Computed values

amorphous SiO2 with 4.1 OH per nm², band of the bend of OH bonded to Si (mixed with the Si-O stretch of OH bonded to Si; motion of the slab's own bonds; one mode per cell) at the reacting site after the step O-H* + SiHCl3 → O-SiHCl2* + HCl, 1.5 nm² cell
functional: rev-vdW-DF2
remark: not checked against measurements; one small patch, and a learned potential made the glass; the product may have lower forms
out-of-plane IR intensity per cell: 71 km/mol

Mo(110) with no preadsorbed species, band of the C-C stretch of CH bonded to two C and Ru (the lower in wavenumber of 2 such; one mode per cell) at the reacting site after the step RuCp2 → Ru(C5H5)* + C5H5*, 1.1 nm² cell
functional: PBEsol
remark: not checked against measurements; the product may have lower forms
out-of-plane IR intensity per cell: 2.6 km/mol

OH-covered monoclinic HfO<sub>2</sub>(-111) (2.3 terminal OH nm⁻², 2.3 bridging OH nm⁻²), band of the wag of CH2 bonded to two C (mixed with the bend of CH bonded to two C and Ru; C-C stretch of CH bonded to two C and Ru; one mode per cell) at the reacting site after the step O-H* + Ru(EtCp)(dmpd) → O-Ru(EtCp)* + Hdmpd (dmpd = 2,4-dimethylpentadienyl), 1.3 nm² cell
functional: rev-vdW-DF2
remark: not checked against measurements; the product may have lower forms
out-of-plane IR intensity per cell: 2.9 km/mol

β-Si<sub>3</sub>N<sub>4</sub>(0001) covered with NH<sub>2</sub> (6.0 nm⁻²) and NH (6.0 nm⁻²), band of the N-H stretch of hydrogen-bonded NH2 bonded to Hf and Si (the higher in wavenumber of 2 such; one mode per cell) at the reacting site after the step N-HfCl3* + NH3 → N-HfCl2(NH2)* + HCl (earlier: HfCl4 binds at N-H and loses Cl as HCl), 1.5 nm² cell
functional: PBEsol
remark: not checked against measurements; the product may have lower forms; rough, from few k-points
integrated IR absorption intensity per cell, summed over both in-plane polarisations: 37 km/mol

bare Si(001)-2×1, band of the symmetric Si-C stretch of C bonded to four Si (mixed with the motion of the slab's own bonds; skeletal bend at C bonded to four Si; one mode per cell) at the reacting site after the step SiH2Cl2(g) → SiHCl2* + H* (at the two atoms of one dimer (bare Si and bare C)), 2.4 nm² cell
functional: PBEsol
remark: not checked against measurements; the product may have lower forms
out-of-plane IR intensity per cell: 0.0 km/mol

a-InGaZnO<sub>4</sub> surface at a coverage of 6.9 OH/nm², band of the O-H stretch of OH bonded to Ga and In (one mode per cell) at the reacting site before the step O-H* + ZnEt2 → O-ZnEt* + C2H6, 1.2 nm² cell
functional: PBEsol
remark: not checked against measurements; one small patch, and a learned potential made the glass
out-of-plane IR intensity per cell: 29 km/mol

bare AlN(10-10), band of the antisymmetric Al-N stretch of N bonded to three Al and Hf (the 2nd highest in wavenumber of 3 such; one mode per cell) at the reacting site after the step Hf(NMe2)4 → Hf(NMe2)3* + NMe2*, 0.9 nm² cell
functional: rev-vdW-DF2
remark: not checked against measurements; the product may have lower forms
out-of-plane IR intensity per cell: 26 km/mol

Ir(111) with no preadsorbed species, band of the rock of CH3 bonded to C (mixed with the bend of CH bonded to two C and Ir; 3 modes per cell) at the reacting site after the step Pt(MeCp)Me3 → Pt(MeCp)Me2* + Me*, 1.0 nm² cell
functional: rev-vdW-DF2
remark: not checked against measurements; other bonds also changed, which the equation doesn't show; the product may have lower forms
out-of-plane IR intensity per cell: 0.9 km/mol

hydroxylated α-Al<sub>2</sub>O<sub>3</sub>(0001) with a bridging OH density of 15.3 nm⁻², band of the O-H stretch of OH bonded to two Al (the higher in wavenumber of 2 such; 3 modes per cell) at the reacting site before the step Ru(dmbd)(CO)3 → Ru(dmbd)(CO)2* + CO (dmbd = 2,3-dimethylbutadiene), 1.4 nm² cell
functional: PBEsol
remark: not checked against measurements
out-of-plane IR intensity per cell: 35 km/mol

O/Ru(0001) at θ = 1/4 ML, hcp hollow sites, (2×2), band of the skeletal bend at CH bonded to two C and Ru (mixed with the antisymmetric Ru-C stretch of CH bonded to two C and Ru; 4 modes per cell) at the reacting site after the step RuCp2 → Ru(C5H5)* + C5H5*, 1.0 nm² cell
functional: PBEsol
remark: not checked against measurements; the product may have lower forms
out-of-plane IR intensity per cell: 0.1 km/mol

p(2×2) buckled-dimer reconstruction of clean Ge(100), band of the torsion of CH3 bonded to N (4 modes per cell) at the reacting site after the step Hf(NEtMe)4 → Hf(NEtMe)3* + NEtMe*, 1.3 nm² cell
functional: PBEsol
remark: not checked against measurements; another conformer than in r2SCAN+rVV10; the product may have lower forms
out-of-plane IR intensity per cell: 1.6 km/mol

W(110) with 0.5 ML O in threefold hollows, (2×1), band of the rock of CH3 bonded to N (the 2nd highest in wavenumber of 3 such; one mode per cell) at the reacting site after the step SiMe3(NMe2) → SiMe3* + NMe2*, 1.1 nm² cell
functional: r2SCAN+rVV10
remark: not checked against measurements; the product may have lower forms
out-of-plane IR intensity per cell: 0.5 km/mol

Rh(111) with no preadsorbed species, band of the rock of CH3 bonded to Al and Rh (the higher in wavenumber of 2 such; one mode per cell) at the reacting site after the step AlMe3 → AlMe2* + Me*, 1.0 nm² cell
functional: PBEsol
remark: not checked against measurements; the product may have lower forms
out-of-plane IR intensity per cell: 0.0 km/mol